First-principles data

formula; case; functional; remark; shortest Hf–O bond [Å]; max. Hf-O bond distance [Å]; shortest Hf–F bond [Å]; max. Hf-F bond distance [Å]; hafnium–fluorine bond distance to the adsorbate [Å]
fluorinated monoclinic HfO2(001), with 7.6 bridging F per nm²; "surface Hf atom (bonded to 4 O and 2 F, and to F of the adsorbate; 1.1 Å below the adsorbate-free surface's top heavy atom) beside intact adsorbed CF4, coverage 0.95 per nm²"; r2SCAN+rVV10; "one of several forms of this termination; the surface is metastable, as it has a lower form"; 1.93; 2.18; 2.09; 2.14; 2.55